DFT results

According to DFT (r2SCAN), PuAsN [Cmcm, No. 63] has an absolute value of the spin moment μS at the N site (SOC included) of 0.22 Bohr magnetons and a total spin magnetic moment with spin-orbit coupling of 3.94 μB per formula unit.
According to DFT (r2SCAN), the Sc-Hf compound ScHf₃ [Pmmn, No. 59] has a scandium 3d occupation number per atom of 1.8, an EF-referenced center of mass of the occupied Sc 3d partial DOS of -1.32 eV, a hafnium 5d occupation number per atom of 3.1 and an EF-referenced center of mass of the occupied Hf 5d partial DOS of -1.41 eV.
According to DFT (r2SCAN), tin-119 Mössbauer spectra of Cs-Pt-Sn compound CsPtSn₂ [Cmcm, No. 63] has a Sn Mössbauer isomer shift with respect to CaSnO₃ or SnO₂ of 2.19 mm/s, a Sn Mössbauer ΔEQ of 0.16 mm/s, a main component Vzz of the EFG tensor at Sn of -1.83 ×10²¹ V/m² and a tin electric field gradient (EFG) asymmetry parameter of 0.42.
According to DFT (r2SCAN), copper ruthenium fluoride (CuRuF₇) [Imma, No. 74] has a valence-band separation Ev1 − Ev2 within the VBM spin channel of 0.47 eV.